DFT results

According to SCAN, NbRh (Pmma, No. 51) has an average DOS within approximately ±0.2 eV of the Fermi level of 0.896 states/eV per atom and a Fermi-surface average of vF of 4.287 10⁵ m/s.
At the GGA-PBEsol level, Nb2InC MAX phase (P63/mmc) (-0.75% biaxial strain in the (11-20) plane) shows an average DOS within approximately ±0.2 eV of the Fermi level of 0.437 states/eV per atom, an energy difference ΔE with respect to the unstrained lattice of 2.214 meV/atom and an average in-plane normal stress (+ tensile, − compressive) of -2.758 GPa.
According to GGA-PBE, Ni4GeSi3 (Pm, No. 6) has an average DOS within approximately ±0.2 eV of the Fermi level of 0.301 states/eV per atom.
According to r²SCAN, ReGa2 (P63/mmc, No. 194) has an average DOS within approximately ±0.2 eV of the Fermi level of 0.333 states/eV per atom.
At the GGA-PBE level, GdRh (Pm-3m, No. 221) (P = 4 GPa) shows an average DOS within approximately ±0.2 eV of the Fermi level of 0.615 states/eV per atom, a Fermi-surface average of vF of 4.345 10⁵ m/s, an electron spin polarization in an energy window around EF of -5.42 % and a maximum atom-resolved spin moment of 6.805 Bohr magnetons.
At the GGA-PBEsol level, Ag2Cu3InSn2 (Pm, No. 6) (+2% [010] uniaxial strain, lateral dimensions fixed) shows an average DOS within approximately ±0.2 eV of the Fermi level of 0.315 states/eV per atom.
According to r2SCAN+SOC, HfN (F-43m) has an average DOS within approximately ±0.2 eV of the Fermi level of 0.307 states/eV per atom and a Fermi-surface average of vF of 7.717 10⁵ m/s.
According to rev-vdW-DF2, VMoC (P3m1) (+1% biaxial strain in the (11-20) plane) has an average DOS within approximately ±0.2 eV of the Fermi level of 0.513 states/eV per atom, a Fermi-surface average of vF of 4.466 10⁵ m/s, an energy difference ΔE with respect to the unstrained lattice of 3.952 meV/atom and an average in-plane normal stress (+ tensile, − compressive) of 5.274 GPa.
According to GGA-PBE, LaScSn (I4/mmm, No. 139) has an average DOS within approximately ±0.2 eV of the Fermi level of 1.478 states/eV per atom.
According to GGA-PBE, Ti2V2Si3Pd (Pm, No. 6) has an average DOS within approximately ±0.2 eV of the Fermi level of 0.764 states/eV per atom.
At the GGA-PBEsol level, Sr2HfRuO6 (C2/m, No. 12) (biaxial ε∥ = -0.5%, (100) plane) shows an average DOS within approximately ±0.2 eV of the Fermi level of 0.266 states/eV per atom, an electron spin polarization in an energy window around EF of -91.83 %, a maximum atom-resolved spin moment of 1.380 Bohr magnetons, an energy difference ΔE with respect to the unstrained lattice of 0.966 meV/atom and an average in-plane normal stress (+ tensile, − compressive) of -2.179 GPa.
According to GGA-PBEsol, MoRhIr2 (P3m1, No. 156) (in the MoRhCo2 lattice) has an average DOS within approximately ±0.2 eV of the Fermi level of 0.728 states/eV per atom, a Fermi-surface average of vF of 5.351 10⁵ m/s, a Drude ħω_p (rms average over x, y and z) of 7.152 eV, a Drude plasma frequency for light polarized in the basal plane of 7.810 eV, a c-axis unscreened plasma energy of 5.611 eV and a direction-averaged ρλ of 6.114 10⁻¹⁶ Ω m².
According to optB86b-vdW, FeSb2 (I4/mcm, No. 140) (ε_[001] = +1%, uniaxial) has an average DOS within approximately ±0.2 eV of the Fermi level of 0.858 states/eV per atom and a maximum atom-resolved spin moment of 1.333 Bohr magnetons.
At the DFT-LDA level, Hf2Au (I4/mmm, No. 139) shows an average DOS within approximately ±0.2 eV of the Fermi level of 0.376 states/eV per atom and a Fermi-surface average of vF of 4.784 10⁵ m/s.
According to vdW-DF-cx, NiCu3 (Cmmm, No. 65) (P = 4.5 GPa) has an average DOS within approximately ±0.2 eV of the Fermi level of 0.495 states/eV per atom and a Fermi-surface average of vF of 5.603 10⁵ m/s.
According to rSCAN, TiNiGeSi (Pm, No. 6) has an average DOS within approximately ±0.2 eV of the Fermi level of 0.553 states/eV per atom.
According to GGA-PBEsol, ZnPtP2 (R3m, No. 160) has an average DOS within approximately ±0.2 eV of the Fermi level of 0.443 states/eV per atom and a Fermi-surface average of vF of 6.573 10⁵ m/s.
At the TPSS level, Hg2PBr (P3m1, No. 156) (in the Hg2AsBr lattice) shows an average DOS within approximately ±0.2 eV of the Fermi level of 0.289 states/eV per atom and a Fermi-surface average of vF of 5.781 10⁵ m/s.
According to r²SCAN, In3AlN2As2 (Cmm2, No. 35) has an average DOS within approximately ±0.2 eV of the Fermi level of 0.120 states/eV per atom.
At the PBE+D3(BJ) level, SnSeTe (P63mc, No. 186) shows an average DOS within approximately ±0.2 eV of the Fermi level of 0.585 states/eV per atom.
According to PW91, EuMnSb2 (I4/mmm, No. 139) (remark: not the ground state; doubtful) has an average DOS within approximately ±0.2 eV of the Fermi level of 1.007 states/eV per atom and an electron spin polarization in an energy window around EF of 29.28 %.
According to RPBE, LaCu4Ni (Cmmm, No. 65) has an average DOS within approximately ±0.2 eV of the Fermi level of 0.542 states/eV per atom.
According to r²SCAN, ZrSe2 (Fm-3m, No. 225) (remark: doubtful) has an average DOS within approximately ±0.2 eV of the Fermi level of 0.271 states/eV per atom.
According to GGA-PBE, TeMoO6 (Pmm2, No. 25) (P = 12 GPa) has an average DOS within approximately ±0.2 eV of the Fermi level of 0.025 states/eV per atom.
According to GGA-PBEsol, L12 TaCo3 has an average DOS within approximately ±0.2 eV of the Fermi level of 0.990 states/eV per atom, a Fermi-surface average of vF of 2.520 10⁵ m/s, a G_VRH of 149.5 GPa, a Hill-averaged Young's modulus of 379.3 GPa, an elastic tensor component C11 of 413.6 GPa and an elastic tensor component C12 of 203.3 GPa.
At the TPSS level, rock-salt ZrN (P = 6 GPa) shows an average DOS within approximately ±0.2 eV of the Fermi level of 0.327 states/eV per atom and a Fermi-surface average of vF of 10.33 10⁵ m/s.
According to GGA-PBE, W3Mo4 (Fmmm) (-1.6% biaxial strain in the (001) plane) has an average DOS within approximately ±0.2 eV of the Fermi level of 0.570 states/eV per atom, an energy difference ΔE with respect to the unstrained lattice of 12.95 meV/atom and an average in-plane normal stress (+ tensile, − compressive) of -8.204 GPa.
According to GGA-PBE, NiAs-type MoN (ε_[0001] = +1.5%, uniaxial) has an average DOS within approximately ±0.2 eV of the Fermi level of 0.506 states/eV per atom, a Fermi-surface average of vF of 6.717 10⁵ m/s and a tension-positive uniaxial stress of 9.700 GPa.
According to DFT-LDA, AuGaSe2 (P3m1, No. 156) has an average DOS within approximately ±0.2 eV of the Fermi level of 0.388 states/eV per atom and a Fermi-surface average of vF of 2.659 10⁵ m/s.
According to DFT-LDA, a 2D slab of ZrSnSe4 has an average DOS within approximately ±0.2 eV of the Fermi level of 0.201 states/eV per atom.
At the r²SCAN level, Sn2CGe (P-4m2, No. 115) shows an average DOS within approximately ±0.2 eV of the Fermi level of 0.094 states/eV per atom.
At the r²SCAN level, Ge2SnSiN4 (I-4) (remark: doubtful) shows an average DOS within approximately ±0.2 eV of the Fermi level of 0.135 states/eV per atom.